r2SCAN+rVV10 gives a (0 1 0) slab of As2NNi2Sr2 (C2/m) (5.9-Å-thick slab) a surface formation energy of 1.23 J/m2.
HSE06 gives Pb8SSe7 (Pmmm) a computed widest DOS gap near the Fermi level EF of 0.773 eV and a computed energy gap between occupied and unoccupied states of 0.773 eV.
r2SCAN predicts that S5Ta (P2_1/m) (remark: doubtful: it includes the strain energy of another functional's geometry) has an E_form of -0.56 eV atom⁻¹.
PBEsol gives lead ferrotantalate (Pb2FeTaO6) (I4/m) (remark: not the ground state) a lowest q = 0 optical phonon frequency ν_opt (minus sign if imaginary) of -69.81 cm-1.
MACE-MPA-0 (machine-learned potential) gives a (1 0 0) slab of CoV7 (I4/mmm) (6.2-Å-thick slab) a surface formation energy of 2.43 J/m2.
r2SCAN gives a neutral vacant O site (next to 1 Mg and 2 Ti) in Mg2O7SrTi2 (Imm2) (24 atoms/cell) an average outward breathing displacement of the defect's nearest neighbours of 0.158 Å and a largest host-atom relaxation distance of 0.344 Å.
HSE06+D3(BJ) gives a neutral vacant Mo site in MoS5TeW2 (P3m1) (36 atoms/cell) a computed energy gap between occupied and unoccupied states of 0.000 eV and a largest local magnetic moment (spin contribution) of 0.230 Bohr magnetons.
r2SCAN predicts that a (110) film of CrTe4Ti2 (with a thickness of about 7 Å, orientation given in the ordered crystal's own axes) (remark: doubtful) has a vacuum work function of 4.82 eV.